- elementary step CH2NH* + * → CHNH* + H* on Rh(111): harmonic transition-state theory on RPBE//rev-vdW-DF2 log10 of the forward rate constant in s⁻¹ (200 °C) 8.8, log10 of the forward rate constant in s⁻¹ (300 °C) 9.6, log10 of the forward rate constant in s⁻¹ (400 °C) 10.1, log10 of the backward rate constant in s⁻¹ (300 °C, per site at unit coverages) 6.9, log10 of the reaction probability per collision from the gas (300 °C) -1.6
- the reaction Mo(acac)2* + H* → Mo(acac)* + Hacac* on Mo(110), Hacac: acetylacetone (enol), acac: acetylacetonate: harmonic transition-state theory on RPBE//rev-vdW-DF2 (remark: a lower path, on which other bonds change too, may exist; only an estimate, as no saddle converged) log10 of the forward rate constant in s⁻¹ (200 °C, per site at unit coverages) -16.1, log10 of the forward rate constant in s⁻¹ (300 °C, per site at unit coverages) -11.0, log10 of the forward rate constant in s⁻¹ (400 °C, per site at unit coverages) -7.3, log10 of the backward rate constant in s⁻¹ (300 °C, per site at unit coverages) -1.6
- CH3C(ads) → CH2C(ads) + H(ads) on tetragonal MoSi2(110) (Mo/Si termination): harmonic transition-state theory on RPBE//rev-vdW-DF2 log10 of the forward rate constant in s⁻¹ (200 °C) 4.5, log10 of the forward rate constant in s⁻¹ (300 °C) 5.8, log10 of the forward rate constant in s⁻¹ (400 °C) 6.7, log10 of the backward rate constant in s⁻¹ (300 °C, per site at unit coverages) 9.9
- dissociation of adsorbed AlH2(N(CH3)3) into adsorbed AlH(N(CH3)3) and an adsorbed H atom on the (0001) surface of Ru: harmonic transition-state theory on r²SCAN+rVV10//rev-vdW-DF2 (remark: the same calculation in rev-vdW-DF2 missed its lab check on barriers) log10 of the forward rate constant in s⁻¹ (200 °C) 12.7, log10 of the forward rate constant in s⁻¹ (300 °C) 12.8, log10 of the forward rate constant in s⁻¹ (400 °C) 13.0, log10 of the backward rate constant in s⁻¹ (300 °C, per site at unit coverages) 12.5
- surface reaction Al(CH3)F2_ads → AlF2_ads + CH3_ads at the Al/Ir-terminated (110) surface of IrAl: harmonic transition-state theory on RPBE//rev-vdW-DF2 (remark: an earlier saddle may be higher; only an estimate, as no saddle converged) log10 of the forward rate constant in s⁻¹ (200 °C) 9.1, log10 of the forward rate constant in s⁻¹ (300 °C) 9.7, log10 of the forward rate constant in s⁻¹ (400 °C) 10.1, log10 of the backward rate constant in s⁻¹ (300 °C, per site at unit coverages) 8.6, log10 of the reaction probability per collision from the gas (300 °C) 0.0
- loss of one F atom from adsorbed SiF2N(CH3)2 to the surface, forming SiFN(CH3)2* and F*, on Si-terminated NiSi2(111): harmonic transition-state theory on r²SCAN+rVV10//rev-vdW-DF2 (remark: the same calculation in rev-vdW-DF2 missed its lab check on barriers) log10 of the forward rate constant in s⁻¹ (200 °C) 5.1, log10 of the forward rate constant in s⁻¹ (300 °C) 6.5, log10 of the forward rate constant in s⁻¹ (400 °C) 7.4, log10 of the backward rate constant in s⁻¹ (300 °C, per site at unit coverages) 5.7
- dissociation of adsorbed SiCl2I into SiClI* and Cl* on Si-terminated C54 TiSi2(111): harmonic transition-state theory on r²SCAN+rVV10//rev-vdW-DF2 (remark: the same calculation in rev-vdW-DF2 missed its lab check on barriers) log10 of the forward rate constant in s⁻¹ (200 °C) 9.7, log10 of the forward rate constant in s⁻¹ (300 °C) 10.2, log10 of the forward rate constant in s⁻¹ (400 °C) 10.6, log10 of the backward rate constant in s⁻¹ (300 °C, per site at unit coverages) 10.7
- surface reaction CH2NH2(ads) → CH2NH(ads) + H(ads) on the Mo/N-terminated (001) plane of β-Mo2N: harmonic transition-state theory on rev-vdW-DF2 (remark: this method missed its lab check on barriers; the program warned about an electronic state) log10 of the forward rate constant in s⁻¹ (200 °C) 3.9, log10 of the forward rate constant in s⁻¹ (300 °C) 5.5, log10 of the forward rate constant in s⁻¹ (400 °C) 6.6
- elementary step CH2NC(CH3)NC* + * → CHNC(CH3)NC* + H* on Co(0001): harmonic transition-state theory on RPBE//rev-vdW-DF2 log10 of the forward rate constant in s⁻¹ (200 °C) 9.3, log10 of the forward rate constant in s⁻¹ (300 °C) 10.0, log10 of the forward rate constant in s⁻¹ (400 °C) 10.5, log10 of the backward rate constant in s⁻¹ (300 °C, per site at unit coverages) 7.0
- elementary step CH3CH2C* + * → CH3CHC* + H* on Ir(111): harmonic transition-state theory on rev-vdW-DF2 (remark: this method missed its lab check on barriers) log10 of the forward rate constant in s⁻¹ (200 °C) 5.6, log10 of the forward rate constant in s⁻¹ (300 °C) 6.9, log10 of the forward rate constant in s⁻¹ (400 °C) 7.8, log10 of the backward rate constant in s⁻¹ (300 °C, per site at unit coverages) 6.7
- reaction Mo(N(CH3)2)2* + H* → Mo(N(CH3)2)* + HN(CH3)2* on Si-terminated Mo3Si(110): harmonic transition-state theory on rev-vdW-DF2 (remark: this method missed its lab check on barriers; the saddle is only one stage's, and another may be higher; DFT didn't follow the whole path) log10 of the forward rate constant in s⁻¹ (200 °C, per site at unit coverages) 3.1, log10 of the forward rate constant in s⁻¹ (300 °C, per site at unit coverages) 5.2, log10 of the forward rate constant in s⁻¹ (400 °C, per site at unit coverages) 6.7, log10 of the backward rate constant in s⁻¹ (300 °C, per site at unit coverages) 7.0
- CH2CCHCCH* → CH2CCHC* + CH* on the Ni/Si-terminated NiSi(010) surface (b < a < c): harmonic transition-state theory on optB88-vdW//rev-vdW-DF2 (remark: the same calculation in rev-vdW-DF2 missed its lab check on barriers) log10 of the forward rate constant in s⁻¹ (200 °C) -3.1, log10 of the forward rate constant in s⁻¹ (300 °C) -0.2, log10 of the forward rate constant in s⁻¹ (400 °C) 1.9, log10 of the backward rate constant in s⁻¹ (300 °C, per site at unit coverages) 0.0, log10 of the reaction probability per collision from the gas (300 °C) 0.0
- dissociation of SiCl3N(C(CH3)(NCH3))(CH3)* into Me-amd* and SiCl3* on Co/Si-terminated CoSi(100), Me-amd: N,N'-dimethylacetamidinate: harmonic transition-state theory on optB88-vdW//rev-vdW-DF2 (remark: the same calculation in rev-vdW-DF2 missed its lab check on barriers; a lower, chelated state may have been missed; DFT didn't follow the whole path) log10 of the forward rate constant in s⁻¹ (200 °C) 9.4, log10 of the forward rate constant in s⁻¹ (300 °C) 9.9, log10 of the forward rate constant in s⁻¹ (400 °C) 10.2
- SiCl3I(a) → SiCl2I(a) + Cl(a) on the Si-terminated (112) face of the tetragonal polymorph of WSi2: harmonic transition-state theory on rev-vdW-DF2 (remark: this method missed its lab check on barriers) log10 of the forward rate constant in s⁻¹ (200 °C) 8.0, log10 of the forward rate constant in s⁻¹ (300 °C) 9.0, log10 of the forward rate constant in s⁻¹ (400 °C) 9.6, log10 of the backward rate constant in s⁻¹ (300 °C, per site at unit coverages) -5.0, log10 of the reaction probability per collision from the gas (300 °C) -3.6
- the reaction Hf(N(CH3)2)(NH)* → Hf(NH)* + N(CH3)2* on Hf/N-terminated HfN(100): harmonic transition-state theory on optB88-vdW//rev-vdW-DF2 (remark: the same calculation in rev-vdW-DF2 missed its lab check on barriers; the program warned about an electronic state) log10 of the forward rate constant in s⁻¹ (200 °C) -0.7, log10 of the forward rate constant in s⁻¹ (300 °C) 1.7, log10 of the forward rate constant in s⁻¹ (400 °C) 3.3, log10 of the backward rate constant in s⁻¹ (300 °C, per site at unit coverages) 8.7
- elementary step AlFI2* → AlFI* + I* on the Al-terminated (110) surface of γ-TiAl: harmonic transition-state theory on rev-vdW-DF2 (remark: this method missed its lab check on barriers) log10 of the forward rate constant in s⁻¹ (200 °C) 10.7, log10 of the forward rate constant in s⁻¹ (300 °C) 11.0, log10 of the forward rate constant in s⁻¹ (400 °C) 11.2, log10 of the backward rate constant in s⁻¹ (300 °C, per site at unit coverages) 12.1, log10 of the reaction probability per collision from the gas (300 °C) 0.0
- AlCl3I* → AlCl3* + I* on the Al-terminated θ-CuAl2(001) surface: harmonic transition-state theory on RPBE//rev-vdW-DF2 log10 of the forward rate constant in s⁻¹ (200 °C) 12.1, log10 of the forward rate constant in s⁻¹ (300 °C) 12.1, log10 of the forward rate constant in s⁻¹ (400 °C) 12.1, log10 of the backward rate constant in s⁻¹ (300 °C, per site at unit coverages) 9.4
- dissociation of adsorbed AlH(CH3)2Cl into adsorbed AlH(CH3)2 and Cl on the Al/Ni-terminated NiAl(110) surface: harmonic transition-state theory on r²SCAN+rVV10//rev-vdW-DF2 (remark: the same calculation in rev-vdW-DF2 missed its lab check on barriers) log10 of the forward rate constant in s⁻¹ (200 °C) 9.5, log10 of the forward rate constant in s⁻¹ (300 °C) 10.0, log10 of the forward rate constant in s⁻¹ (400 °C) 10.5, log10 of the backward rate constant in s⁻¹ (300 °C, per site at unit coverages) 3.7
- dissociation of adsorbed RhCl into adsorbed Rh and adsorbed Cl on Si-terminated RhSi(011) with the MnP structure (b < a < c setting): harmonic transition-state theory on rev-vdW-DF2 (remark: this method missed its lab check on barriers) log10 of the forward rate constant in s⁻¹ (200 °C) 9.7, log10 of the forward rate constant in s⁻¹ (300 °C) 10.2, log10 of the forward rate constant in s⁻¹ (400 °C) 10.5, log10 of the backward rate constant in s⁻¹ (300 °C, per site at unit coverages) 10.7
- Sc–ligand bond scission on Al/Sc-terminated Al3Sc(111) (Sc(cyclo[C(CH2)CHCHCHCH])* → Sc* + cyclo[C(CH2)CHCHCHCH]*): harmonic transition-state theory on rev-vdW-DF2 (remark: this method missed its lab check on barriers; a much lower path may exist; DFT didn't follow the whole path) log10 of the forward rate constant in s⁻¹ (200 °C) -7.4, log10 of the forward rate constant in s⁻¹ (300 °C) -3.8, log10 of the forward rate constant in s⁻¹ (400 °C) -1.3, log10 of the backward rate constant in s⁻¹ (300 °C, per site at unit coverages) 6.2
- elementary step SiICH2CHCH2* → CH2CHCH2* + SiI* on Ni-terminated δ-phase Ni2Si(100) (b < a < c setting): harmonic transition-state theory on rev-vdW-DF2 (remark: this method missed its lab check on barriers; the saddle has no imaginary mode on a rigid slab; an earlier saddle may be higher) log10 of the forward rate constant in s⁻¹ (200 °C) 5.9, log10 of the forward rate constant in s⁻¹ (300 °C) 7.2, log10 of the forward rate constant in s⁻¹ (400 °C) 8.1
- reaction Ir(cyclo[C(CHCH3)CHCHCHCH])* → Ir* + cyclo[C(CHCH3)CHCHCHCH]* on Si-terminated IrSi(011) (axes b < a < c): harmonic transition-state theory on optB88-vdW//rev-vdW-DF2 (remark: the same calculation in rev-vdW-DF2 missed its lab check on barriers; the saddle is mainly another motion than the bond's breaking) log10 of the forward rate constant in s⁻¹ (200 °C) -4.0, log10 of the forward rate constant in s⁻¹ (300 °C) -1.0, log10 of the forward rate constant in s⁻¹ (400 °C) 1.0, log10 of the backward rate constant in s⁻¹ (300 °C, per site at unit coverages) 11.1
- loss of one F atom from adsorbed SiCl2F to the surface, forming SiCl2* and F*, on Si-terminated Mo5Si3(110): harmonic transition-state theory on optB88-vdW//rev-vdW-DF2 (remark: the same calculation in rev-vdW-DF2 missed its lab check on barriers) log10 of the forward rate constant in s⁻¹ (200 °C) 6.7, log10 of the forward rate constant in s⁻¹ (300 °C) 7.8, log10 of the forward rate constant in s⁻¹ (400 °C) 8.6, log10 of the backward rate constant in s⁻¹ (300 °C, per site at unit coverages) 7.2
- Al(CH3)2ClF* + RuF4* → Ru(CH3)F4* + Al(CH3)ClF* step on the (100) surface of RuAl with Al termination: harmonic transition-state theory on optB88-vdW//rev-vdW-DF2 (remark: the same calculation in rev-vdW-DF2 missed its lab check on barriers; the barrier may be too low, as DFT didn't follow the whole path) log10 of the forward rate constant in s⁻¹ (200 °C, per site at unit coverages) 0.5, log10 of the forward rate constant in s⁻¹ (300 °C, per site at unit coverages) 2.3, log10 of the forward rate constant in s⁻¹ (400 °C, per site at unit coverages) 3.6, log10 of the backward rate constant in s⁻¹ (300 °C, per site at unit coverages) 5.6